Simulation summary

RPBE//rev-vdW-DF2 run on dissociation of adsorbed MoOBr2 into adsorbed MoBr2 and O on Mo/N-terminated β-Mo2N(001) finished: forward activation barrier from the adsorbed reactant = 0.78 eV
r2SCAN+rVV10 run on H2S on amorphous SiO2 with fluorine at 4.1 per nm², coverage 0.69 per nm², intact (remark: one small patch, and a learned potential made the glass; the surface is metastable, as it has a lower form) finished: nearest nonbonded approach of adsorbate S to surface O = 3.14 Å, largest change in S-H bond length on adsorption = 0.001 Å